First-principles data

At the optB88-vdW level, S substituting for Se in 2H-WSe2 [P6_3/mmc] (1 out of 16) (remark: doubtful: it includes the strain energy of another functional's geometry) shows a ΔE_sub of -0.82 eV. According to GGA-PBE, ordered Hf0.25Zr0.75GeSi [C222] has a calculated E_gap of 0.00 eV. At the GGA-PBE level, a (11-20)-oriented slab of TiCu (thickness of about 8 Å, with substitution of the outermost Ti by Nb) (remark: doubtful) shows a shortest interatomic distance between a substituted site and the remainder of the film of 2.522 Å. At the GGA-PBEsol level, the (110) surface of VWGe2Si2 [P4/mmm] (9.1-Å-thick slab) shows a surface energy of 2.20 J m-2. At the revPBE level, Mn2PtNi [Cmmm] shows a mean density of states in a window of roughly ±0.4 eV centred on E_F of 0.629 states/eV per atom, an electron spin polarization in an energy window around E_F of -19.25 % and a largest local magnetic moment (spin contribution) of 3.606 μB. At the rSCAN level, a neutral W-site vacancy in TaWCN [Pmm2] (vs. pure elements, 32 atoms/cell) (remark: doubtful: it includes the strain energy of another functional's geometry) shows an energy of formation of 4.14 eV. According to GGA-PBEsol, spinel MgSc2Se4 [Fd-3m] has a V/N of 24.4 Å3/atom. At the GGA-PBEsol level, a neutral As-site vacancy in GaBAsSb [R3m] (cell size N_atoms = 28) shows a maximum host-atom displacement Δr_max of 0.540 Å. At the optB88-vdW level, an atomically thin sheet of 1T-PtSSe (1L nanosheet) (remark: doubtful) shows an ionization potential of 6.29 eV. According to revPBE+D3(BJ), Si2N2O [Cmc2_1] has a calculated largest spacing between adjacent energy levels near the Fermi level of 5.658 eV and a calculated occupied-unoccupied gap of 5.658 eV. At the HSE06+D3(BJ) level, the (100) surface of ordered AlP0.6Sb0.4 [I-4m2] (8.1-Å-thick slab) shows a calculated minimum vertical band gap of 1.620 eV. At the GGA-PBE level, Bi3SbSeTe5 [Cm] (remark: doubtful) shows a directional harmonic mean hole mass ⟨1/m_h*⟩⁻¹ of 0.392 m_e. According to optB86b-vdW, an atomically thin sheet of SbVSe4 [P2/m] (1L nanosheet) (remark: doubtful: it includes the strain energy of another functional's geometry) has an E_form of -0.30 eV atom⁻¹. According to GGA-PBEsol, scheelite-type AgReO4 has an orientationally averaged electronic relative permittivity ε_r,∞ of 5.334 and a mean long-wavelength refractive index of 2.310. According to r2SCAN meta-GGA, a neutral Mg antisite on the Si site in ordered MgGe0.5Si0.5O3 [R3] (vs. pure elements, 40 atoms/cell) (remark: doubtful: it includes the strain energy of another functional's geometry) has an energy of formation of 5.78 eV. At the PBE+D3(BJ) level, ordered Hf0.5Ti0.5SSe [Pm] shows a mean interlayer spacing ⟨d⟩ of 5.819 Å. At the LDA+U level, a neutral Hf vacancy (site 1 of 2) in Hf2MoWO10 [Cm] (28-atom cell) (remark: doubtful: the average over energy may be far from the value at the Fermi level itself, and can even change the other way) shows a mean density of states in a window of roughly ±0.4 eV centred on E_F of 0.042 states/eV per atom. According to GGA-PBEsol, the (11-20) surface of V2CSi [R-3m] (5.7 Å film) has a vacuum work function of 3.94 eV. At the GGA-PBE level, the (11-20) surface of Bh-ordered CoPt (6.7-Å-thick slab) (remark: doubtful: it includes the strain energy of another functional's geometry) shows a surface energy of 2.39 J m-2. According to SevenNet-l3i5 (machine-learned potential), a neutral Y-site vacancy (site 1 of 2) in ordered YTa0.5Nb0.5O4 [C2] (vs. pure elements, 24 atoms/cell) has an energy of formation of 13.91 eV. According to GGA-PBE, Y2CoAgBi2 [R3m] (remark: doubtful: the gap is so narrow that the bands may be inverted) has a directional harmonic mean hole mass ⟨1/m_h*⟩⁻¹ of 0.125 m_e. According to WC, the (11-20) surface of CdSiN2 [R3m] (9.4-Å-thick slab) (remark: doubtful: it includes the strain energy of another functional's geometry) has a surface energy of 0.53 J m-2. According to SevenNet-l3i5 (machine-learned potential), the (001) surface of KF [Fm-3m] (16.0 Å film) has a surface energy of 0.19 J m-2. According to GGA-PBE, BaSi2 [I41/amd] has a mean density of states in a window of roughly ±0.2 eV centred on E_F of 0.331 states/eV per atom.